First-principles data

[r²SCAN] DyPdGa in Pnma: Dy 5d projected DOS at the Fermi level (states/eV per Dy atom) = 0.61, Pd 4d projected DOS at the Fermi level (states/eV per Pd atom) = 0.18, Ga 4s projected DOS at the Fermi level (states/eV per Ga atom) = 0.042, Ga 4p projected DOS at the Fermi level (states/eV per Ga atom) = 0.64
[r²SCAN] Mg2NiAu in P4/mmm: interband ε2 at 0.5 eV = 107, interband ε2 at 0.75 eV = 44, interband ε2 at 1 eV = 28, interband ε2 at 1.25 eV = 21, interband ε2 at 1.5 eV = 18, interband ε2 at 2 eV = 16
[r²SCAN] TaFe4In in F-43m: magnetization = 1.13 T, spin polarization ratio at the Fermi level = 13 %
[r2SCAN+rVV10] C9H10N2O4 in P-1: formation energy relative to the convex hull = 300 meV/atom, cohesive energy per atom = 4.83 eV/atom, density = 1.62 g/cm³
[r2SCAN+SOC] NaMg2InF8 in Cmmm: valence-band spin splitting = 0.00 meV, linear spin-splitting coefficient for holes = 0.00 eV Å, SOC-induced conduction-band spin splitting = 0.00 meV, linear spin-splitting coefficient of the conduction band = 0.00 eV Å
[r2SCAN+rVV10] FeTiTe3 in P2_1/m: V/N = 27.1 A^3/atom
[r²SCAN] Pd5InTe in P4/mmm: occupation n_4d per Pd atom = 9.3, barycentre of the filled part of the Pd 4d band referenced to the Fermi energy = -3.12 eV, occupation n_5s per In atom = 1.2, barycentre of the filled part of the In 5s band referenced to the Fermi energy = -6.37 eV, occupation n_5p per In atom = 1.9, barycentre of the filled part of the In 5p band referenced to the Fermi energy = -3.99 eV
[r²SCAN] Ba2Pd7ZnP3 in I-4m2: modulus of elasticity in shear = 32.6 GPa, Young's modulus of elasticity = 88.1 GPa, Poisson's ratio ν = 0.35, density = 8.10 g/cm³, bulk modulus = 99.1 GPa, universal anisotropy index A^U = 1.4
[r2SCAN+rVV10 shifted to the HSE06 gap] BaAg2(CO3)2 in P-3: direct absorption edge (α = 1 μm⁻¹) = 4.80 eV, calculated onset energy in excess of the band gap Eg = 0.71 eV, direct absorption edge (α = 10 μm⁻¹) = 6.35 eV, α_direct at λ = 589 nm = 0.00 per μm, ideal solar cell efficiency η (thickness L = 0.5 μm, direct absorption) = 0.0 %
[r²SCAN] PrIrGe2 in Immm, 193Ir Mössbauer spectrum: δIS (Ir, rel. to Ir metal) = 0.06 mm/s
[r²SCAN] Al7BN8 in Cm: B-site Vzz = -0.36 ×10²¹ V/m², ηQ(B) = 0.36, B quadrupolar coupling magnitude = 0.354 MHz, highest pure quadrupole resonance frequency of boron = 0.181 MHz
[r2SCAN+rVV10] Ba6N3Te in P21/m: Bader volume averaged over Ba sites = 35.2 Å³, Bader volume averaged over N sites = 21.6 Å³, Bader volume averaged over Te sites = 53.3 Å³
[r2SCAN shifted to the HSE06 gap] K2IrCl4F2 in I4/mmm: calculated onset energy in excess of the band gap Eg = 1.04 eV, direct absorption edge (α = 10 μm⁻¹) = 2.84 eV, α_direct at λ = 589 nm = 0.45 per μm, ideal solar cell efficiency η (thickness L = 0.5 μm, direct absorption) = 4.8 %
[r2SCAN+rVV10] Pd3In2Bi2 in R-3m: enthalpy of formation = -0.38 eV/atom
[r²SCAN] ordered Ba1.5Sr1.5Ag2 in Amm2: unscreened free-carrier plasma energy ħω_p = 2.09 eV, smallest eigenvalue of the unscreened plasma frequency tensor = 1.93 eV, energy of the lowest-lying plasmon = 8.03 eV, plasmonic FOM (−Re ε/Im ε) at 633 nm = 0.86, solar absorptance αs (opaque) = 38 %, VLT (10 nm film) = 50 %
[r²SCAN] YIr2Al5 in Immm: interband ε2 at 3 eV = 9.8, interband ε2 at 5 eV = 8.4
[r²SCAN] BaCaAu2Zn2 in P-3m1: real dielectric function ε1(633 nm) = -7.0, Im(ε) at 633 nm = 15
[r²SCAN] Sr2Ni4InAs3 in P-4m2: dip position in the reflection spectrum = 430 nm, reflectance at the dip minimum = 27 %
[r²SCAN] Rb2PbSi3O9 in P6_3/m: formation energy relative to the convex hull = 0.0 meV/atom, cohesive energy per atom = 5.41 eV/atom, density = 4.51 g/cm³, SOC-corrected formation energy = -2.462 eV/atom
[r²SCAN] SrSc2Mg9 in R-3m: plasma energy = 3.52 eV, root-mean-square Fermi velocity = 4.01 ×10⁵ m/s, ρ0 × λ = 17.5 ×10⁻¹⁶ Ω m², transport spin polarization = -23 %
[r²SCAN] AgPdF5 in Immm: V/N = 15.1 A^3/atom
[r²SCAN] RbPaPuO6 in Imma: V/N = 19.4 A^3/atom
[r²SCAN] MnRh6Pt in P4/mmm: modulus of elasticity in shear = 130 GPa, Young's modulus of elasticity = 333 GPa, Poisson's ratio ν = 0.28, density = 12.9 g/cm³, bulk modulus = 248 GPa, universal anisotropy index A^U = 0.47
[r²SCAN] Eu-123 (Ba2EuCu3O7): bulk modulus K = 124 GPa
[r2SCAN+rVV10] Na2Ga2TeSe3 in C2: shortest Ga–Se distance = 2.40 angstrom, shortest Ga–Te distance = 2.61 angstrom, shortest Na–Se distance = 2.87 angstrom
[r2SCAN+rVV10] C15H14N2O in P-1: electron effective mass me* at 6° to [1−10] = 1.4 m₀, electron effective mass me* at 28° to [110] = 3.6 m₀, effective mass of electrons at an angle of 6° to the crystallographic c axis = 14 m₀
[r²SCAN] YCoIrB2 in I-4m2, 193Ir Mössbauer spectrum: δIS (Ir, rel. to Ir metal) = 1.26 mm/s
[r2SCAN shifted to the HSE06 gap] NH4B3O5 in C2/c: long-wavelength refractive index = 1.59, optical dielectric constant = 2.53, index of refraction at 589 nm = 1.60, zero-frequency electronic birefringence Δn(0) = 0.070, 589 nm birefringence = 0.071, reciprocal dispersive power = 95
[r²SCAN] CoPd2Te2 in Ibam: elastic modulus c44 = 46.7 GPa, elastic modulus c55 = 23.6 GPa, elastic modulus c66 = 51.3 GPa
[HSE] Rb4Ac3InO8 in R-3m: calculated VBM–CBM gap = 2.90 eV
[r²SCAN] Ti3CoNi2 in P4/mmm: shortest Ti–Ni distance = 2.52 angstrom, shortest Ti–Co distance = 2.58 angstrom
[r2SCAN+U] Na5CoO4 in Pbca: shortest Co–O distance = 1.85 angstrom, shortest Na–O distance = 2.23 angstrom